Computed values

Compound & Symmetry & Method & Result \\
\hline
Ba3Zn2Si2 & C2/m & DFT (r2SCAN) & elastic constant (C44) 9.7 GPa; elastic constant (C55) 18.3 GPa; elastic constant (C66) 16.7 GPa; elastic constant (C15) 5.1 GPa; elastic constant (C25) 0.6 GPa; elastic constant (C35) 11.2 GPa \\
Hf$_{5}$ZrN$_{5}$ & C2/m, #12 & DFT (r2SCAN) & elastic constant (C11) 448 GPa; elastic constant (C12) 146 GPa; elastic constant (C13) 160 GPa; elastic constant (C22) 441 GPa; elastic constant (C23) 127 GPa; elastic constant (C33) 467 GPa \\
TbSb2 & Cmce & r2SCAN+rVV10 & elastic constant (C11) 152 GPa; elastic constant (C12) 28.0 GPa; elastic constant (C13) 36.6 GPa; elastic constant (C22) 165 GPa; elastic constant (C23) 37.2 GPa; elastic constant (C33) 95.7 GPa \\
C$_{8}$H$_{6}$Br$_{4}$ & P$\bar{1}$, #2 & r2SCAN+rVV10 & elastic constant (C44) 1.9 GPa; elastic constant (C55) 4.7 GPa; elastic constant (C66) 7.2 GPa; elastic constant (C14) 0.3 GPa; elastic constant (C15) 0.2 GPa; elastic constant (C16) 0.9 GPa \\
Pt4Cu5Al & P-1 & DFT (r2SCAN) & elastic constant (C44) 84.8 GPa; elastic constant (C55) 69.1 GPa; elastic constant (C66) 56.0 GPa; elastic constant (C14) 17.3 GPa; elastic constant (C15) 21.2 GPa; elastic constant (C16) -26.8 GPa \\
Y$_{2}$CuGa$_{2}$ & C2/m, #12 & DFT (r2SCAN) & elastic constant (C46) 5.8 GPa \\
Ti4O5 & I4/m & r2SCAN+U & elastic constant (C11) 354 GPa; elastic constant (C12) 86.3 GPa; elastic constant (C13) 79.0 GPa; elastic constant (C33) 429 GPa; elastic constant (C44) 63.5 GPa; elastic constant (C66) 121 GPa \\
Au(AsF$_{6}$)$_{2}$ & P$\bar{1}$, #2 & r2SCAN+rVV10 & elastic constant (C24) 3.3 GPa; elastic constant (C25) -1.2 GPa; elastic constant (C26) 1.5 GPa; elastic constant (C34) 5.1 GPa; elastic constant (C35) -2.7 GPa; elastic constant (C36) -4.0 GPa \\
Sc$_{3}$NiAl$_{2}$C & Fd$\bar{3}$m, #227 & DFT (r2SCAN) & elastic constant (C11) 246 GPa; elastic constant (C12) 59.5 GPa; elastic constant (C44) 84.0 GPa \\
Sc$_{6}$Si$_{2}$SbSe$_{3}$ & C2/m, #12 & DFT (r2SCAN) & elastic constant (C11) 164 GPa; elastic constant (C12) 34.8 GPa; elastic constant (C13) 34.8 GPa; elastic constant (C22) 140 GPa; elastic constant (C23) 59.6 GPa; elastic constant (C33) 141 GPa \\
Zr5Sb4 & P63/mcm & DFT (r2SCAN) & elastic constant (C11) 179 GPa; elastic constant (C12) 97.5 GPa; elastic constant (C13) 66.0 GPa; elastic constant (C33) 200 GPa; elastic constant (C44) 54.3 GPa \\
CoSb2 & Pnnm & DFT (r2SCAN) & elastic constant (C11) 197 GPa; elastic constant (C12) 52.9 GPa; elastic constant (C13) 100 GPa; elastic constant (C22) 251 GPa; elastic constant (C23) 40.8 GPa; elastic constant (C33) 143 GPa \\